First-principles data

the gas-phase dissociative electron attachment e⁻ + Ta(NtBu)H2 → Ta(NtBu)H + H⁻ was studied in ωB97M-V//ωB97X-D3(BJ) (remark: not checked against measurements; a ground state's spin is unsure; spin-contaminated; lacks the spin-orbit correction), where its thermochemical threshold at 0 K equals 2.60 eV.
A B interstitial in FeSi-type ruthenium monosilicide (space group P2₁3, cubic) was studied in r2SCAN with HSE06 band edges (remark: a lower state may be missing; this method missed its lab check), where its most positive stable charge state equals 3 e and its lowest stable net charge equals 0.00 e.
the reactant complex for gas-phase abstraction from AlH(CH₃)₂ by atomic chlorine to give AlH(CH₂)(CH₃) and HCl (doublet) was studied in PBE0-D3(BJ)//ωB97X-D3(BJ) (remark: not checked against measurements), where its ΔH(298 K) relative to separated reactants equals -200.6 kJ/mol.
F on P's site in zinc-blende BP (space group F-43m) (charge +1, 1 unpaired electron, F relaxed off the site, no free-carrier scattering) was studied in r2SCAN + T-matrix and Boltzmann transport (remark: this method missed its lab check on dopants that give free carriers; leaves out scattering by the defect's spin or reorientation; rough, as it's largely extrapolated to long waves), where its lattice thermal conductivity κ_L (300 K, 1e21 defects/cm³) equals 42.3 W m-1 K-1.
an isolated pair of neutral H and C atoms (lowest electronic state found, spin-unrestricted) was studied in scalar-relativistic r2SCAN, where its number of excess majority-spin electrons at a distance of 0.25 Å equals 3, its number of excess majority-spin electrons at a distance of 0.3 Å equals 3, its number of excess majority-spin electrons at a distance of 0.35 Å equals 3, its number of excess majority-spin electrons at a distance of 0.4 Å equals 3, its number of excess majority-spin electrons at a distance of 0.45 Å equals 3 and its number of excess majority-spin electrons at a distance of 0.5 Å equals 3.
Within DFT-r2SCAN, a Ga atom (bonded to 4 O; 2.68 Å from the defect) at interstitial H (charge -1; as a hydroxyl; nearest metals Zn at 2.5 Å, In at 2.6 Å, In at 2.6 Å, Ga at 2.7 Å and Zn at 2.9 Å) in a-InGaZnO (In:Ga:Zn = 5:1:6) (remark: such values missed their lab check; a learned potential made the glass; it may ionize in a larger cell; metals trap two of the electrons, and in HSE06 such forms are almost never as stable as charge +1) is found to have a NQCC C_Q for Ga-71 of 16.7 MHz and an asymmetry η_Q of the quadrupole coupling tensor of 0.49.
Within DFT-r2SCAN, an In atom (neighbours O at 2.06, 2.11, 2.11, 2.17 and 2.20 Å; H at 2.06 Å; nearest metal Zn at 3.17 Å; 2.06 Å from the defect) at interstitial H (charge 0; as H on metal; nearest metals Zn at 1.7 Å, In at 2.1 Å, Ga at 2.7 Å, Zn at 2.8 Å and Ga at 3.0 Å) in melt-quenched amorphous InGaZnO₄ (quench rate 270 K/ps) (remark: a learned potential made the glass; the structure isn't a minimum in HSE06; this method's Ga and In couplings were 30 to 70% too small in two measured radicals; the isotropic part lacks core polarization; this form is never the stable one in HSE06) is found to have an isotropic hyperfine interaction with the indium-115 nucleus of -234 MHz, a ¹¹⁵In A-tensor principal value (smallest by absolute value) of -209 MHz, an A_mid(¹¹⁵In) (hyperfine principal value of intermediate magnitude) of -243 MHz and a ¹¹⁵In hyperfine interaction along the principal axis of strongest coupling of -250 MHz.
an intermediate in the gas-phase ligand metathesis AlCl₃ + Al(CH₃)₃ → Al(CH₃)Cl₂ + Al(CH₃)₂Cl (singlet, with both the old and the new bonds) was studied in PW6B95-D3(BJ)//ωB97X-D3(BJ) (remark: not checked against measurements), where its ΔH(298 K) relative to separated reactants equals -129.4 kJ/mol.